Simulation summary

| Compound | System | Method | Remark | Bulk energy difference ΔE (equally strained parent crystal minus unstrained monoclinic P21/c) [meV per cation] |
|---|---|---|---|---|
| free-standing (112) slab of tetragonal (P42/nmc) ZrO₂ with 8 cation layers | indices based on a 3.6 × 3.6 × 5.2 Å unit cell, +1.5% in-plane biaxial strain, no adsorbates | LDA on r2SCAN+rVV10 geometries | not checked against measurements | 86.4 |
| polar o-phase (Pca21) Hf₀.₅Zr₀.₅O₂ (001) film with 6 layers of metal ions and vacuum on both sides | polar axis c, Hf and Zr in alternate planes, at +3% biaxial strain, with 1 × (OH⁻ added on the positive face and H⁺ added on the negative face) per 28 Å² cell | PBEsol on r2SCAN+rVV10 geometries | not checked against measurements | 138.8 |
| free-standing (112) slab of tetragonal (P42/nmc) HfO₂ with 8 cation layers | indices based on a 3.6 × 3.6 × 5.2 Å unit cell, -1.5% in-plane biaxial strain, no adsorbates | HSE06 on r2SCAN+rVV10 geometries | not checked against measurements | 170.3 |